Simulation summary

Compound, Symmetry, System, measured, Functional, Remark, Result
ScNi2, Fd-3m, "neutral nickel vacancy, 24-atom supercell", -, LDA, -, electronic DOS in a window of about ±0.4 eV centered on the Fermi energy 0.830 states/eV per atom
ordered AlSb0.25As0.75, P-43m, -, -, GGA-PBEsol, -, empirical-model Hv 5.444 GPa; vL (polycrystal) 5.450 km/s; polycrystalline transverse sound velocity 3.056 km/s; elastic Debye temperature θD 348.9 K
NbWSe2Te2, P3m1, -, -, vdW-DF, "doubtful: the average over energy may be far from the value at the Fermi level itself, and can even change the other way", electronic DOS in a window of about ±0.4 eV centered on the Fermi energy 0.451 states/eV per atom
Cd6Se5Te, R3, "neutral tellurium self-interstitial, 24-atom simulation cell, with respect to the elemental phases", -, PBE+D3, doubtful: it includes the strain energy of another functional's geometry, defect formation enthalpy ΔHf 2.06 eV
AlCu, P-6m2, "germanium on the aluminum site, substituted fraction x = 1/18", -, SevenNet-l3i5 (machine-learned potential), -, energy of substitution 0.65 eV
indium phosphide(10-10) surface, P63/mmc, d_slab = 13.4 Å, "InP (F-43m): surface energy 0.86 J/m² (single crystal, (110) face, indentation bend fracture)", LDA, doubtful: it includes the strain energy of another functional's geometry, γ_surf 0.81 J/m²
MgHf2N3I, P4/mmm, "(110) surface, 9.0 Å film", -, LDA, -, E_vac − EF 4.80 eV
CsZr2As2(100) surface, I4/mmm, d_slab = 4.5 Å, -, PET-OMAD-S (machine-learned potential), -, γ_surf 0.92 J/m²